Simulation summary

Compound & Space group & System & Theory & Remark & E$_{surf}$ [J/m2] \\
\hline
Ca3 O8 Ta2 & I4$_{1}$/a, no. 88 & (211) slab & r2SCAN meta-GGA & - & 1.0 \\
N1 Ta1 Ti1 & P2/m, no. 10 & (11$\bar{1}$) slab & r2SCAN meta-GGA & - & 2.6 \\
Ga7 Sr8 & P2$_{1}$3, no. 198 & (110) slab & r2SCAN meta-GGA & - & 0.7 \\
TiNb3O6 & R-3 & (21-31) surface & r2SCAN+rVV10 & - & 1.4 \\
Nb3 W1 & Fm$\bar{3}$m, no. 225 & (110) slab & r2SCAN+rVV10 & - & 2.8 \\
Mg4ZnO5 & I4/m & (001) surface & r2SCAN+rVV10 & - & 1.2 \\
Ce2 Cu2 Zn1 & C2/m, no. 12 & (111) slab & r2SCAN meta-GGA & - & 1.1 \\
Br8 Sn1 Tl6 & Fm$\bar{3}$m, no. 225 & (111) slab & r2SCAN+rVV10 & - & 0.2 \\
In2 Pd5 Pt5 & C2/m, no. 12 & (311) slab & r2SCAN meta-GGA & - & 1.5 \\
HfZr4TiSi4 & P4/m & (120) surface & r2SCAN meta-GGA & - & 2.2 \\
N7 Zr8 & C2/m, no. 12 & (221) slab & r2SCAN meta-GGA & - & 1.6 \\
B4 Ba4 Ca1 Li1 O28 Si8 & Cm, no. 8 & (010) slab & r2SCAN meta-GGA & perhaps lowered by a distortion & 0.9 \\
Co8 Ir1 & I4/mmm, no. 139 & (211) slab & r2SCAN meta-GGA & - & 2.6 \\
eta2-CuAl & - & (010) slab & r2SCAN+rVV10 & - & 1.6 \\
Hf5 O2 & C2/c, no. 15 & (510) slab & r2SCAN meta-GGA & - & 1.9 \\
Cd5TeS4 & I-4 & (312) surface & r2SCAN+rVV10 & - & 0.5 \\